Computed values

S (sulfur) (space group P3_221) was studied in evGW@r2SCAN, where its theoretical E_gap equals 4.6 eV. Experimentally, S (Fddd) has a band gap of 2.6 eV (300 K).
Within PBEsol, HgEu2SeTe2 (space group I4/mmm) is found to have a theoretical E_gap of 0.0 eV.
Within r²SCAN, Ni12PdFe3 (space group P4/mmm) ([001]–[110] shear strain: +3%) is found to have a theoretical E_gap of 0.0 eV.
A sheet of ZnIn2Se4 (on the lattice of ZnIn2S4) was studied in HSE06+D3(BJ), where its theoretical E_gap equals 0.0 eV.
ordered W0.6Mo0.4 (space group Fmmm) (ε_[001] = +1.5%, uniaxial) was studied in LDA, where its theoretical E_gap equals 0.0 eV.
Ga2STe2 (space group Imm2) (-1.5% biaxial strain parallel to (100)) was studied in HSE06, where its theoretical E_gap equals 2.2 eV.
Pt2Mo2NbSi6 (space group Cm) was studied in optB88-vdW, where its theoretical E_gap equals 0.0 eV.
Within mBEEF, PtSnS2Te2 (space group Imm2) is found to have a theoretical E_gap of 0.0 eV.
InHgAsSe (space group R3m) was studied in HLE16 (remark: doubtful: so small a gap may close between the k-points), where its theoretical E_gap equals 0.1 eV.
ilmenite cadmium metastannate (R-3 chemical order, 25% hetero-pairs) was studied in HSE06, where its theoretical E_gap equals 2.8 eV. Experiment gives CdSnO3 (ilmenite, R-3) a band gap of 3.07 eV.
LuLaMgO4 (space group Aem2) (external pressure of 6 GPa) was studied in r²SCAN, where its theoretical E_gap equals 4.4 eV.
Sn2Ru3Nb2 (space group R3m) ([1-100]–[11-20] shear strain: +2.25%) was studied in LAK, where its theoretical E_gap equals 0.3 eV.